compound; space group; method; wavelength of the reflectance dip [nm]; R at the reflectance dip [%]
ScRuRhIn; F-43m; DFT-r2SCAN; 490; 38
La2CF; R-3m; DFT-r2SCAN; 660; 20
RhPdZnGa; F-43m; DFT-r2SCAN; 570; 46
NiPtAl2; P4/mmm; DFT-r2SCAN; 700; 39
CaRh2Sn; Fm-3m; DFT-r2SCAN; 630; 40
ordered SrPt3Ge0.5Si0.5; C2/m; DFT-r2SCAN; 440; 51
MgPd4Ga3; R3; DFT-r2SCAN; 670; 52
Hf4NiIr3; I4/mmm; DFT-r2SCAN; 440; 36
SrCa2LaAu4; R-3m; DFT-r2SCAN; 460; 15
CrMn5Fe2; I4/mmm; DFT-r2SCAN; 480; 50
YAgZn2; Fm-3m; DFT-r2SCAN; 400; 37
Hf3Al3C5; P63/mmc; DFT-r2SCAN; 520; 24
SrTiIr2Al; I-4m2; DFT-r2SCAN; 540; 44
Ca2AgGa; Amm2; DFT-r2SCAN; 400; 48
La3Al2Si4; C2/m; DFT-r2SCAN; 480; 38
Y5HfRh6; Immm; DFT-r2SCAN; 450; 32
LaNi2In3; P6/mmm; DFT-r2SCAN; 440; 41
Ba2Zn4In3Ga; P-4m2; DFT-r2SCAN; 500; 52
Sc2Pd4In3; P-3m1; DFT-r2SCAN; 490; 38
YFeRh4Ga2; P4/mmm; DFT-r2SCAN; 510; 51
ordered ScMg0.5Zn1.5; P-3m1; DFT-r2SCAN; 460; 45
BaRhZn3; Pm-3m; DFT-r2SCAN; 450; 35
LaRhAl5; P4/mmm; DFT-r2SCAN; 560; 50
Fe2TaGe; Fm-3m; DFT-r2SCAN; 480; 46